Computed values

compound	space group	theory	remark	result
Ge$_{3}$MoN$_{3}$	C2/c	r²SCAN	-	E$_{form}$ -0.2 eV/atom
Gd2IrO5	P21/c	r2SCAN+rVV10	-	atomic volume 12 A^3/atom
LiAl(SeO4)2	C2/m	HSE06	-	theoretical energy band gap 5.2 eV
Ti$_{6}$Ge	C2/c	r²SCAN	the magnetic order is undecided	highest magnetic moment on any atom 0.57 μB; spontaneous magnetization 0.00 T; abs((N_↑ − N_↓)/(N_↑ + N_↓)) at E$_{F}$ 2 %; lowest energy among non-FM spin configurations, referenced to FM -4 meV per magnetic atom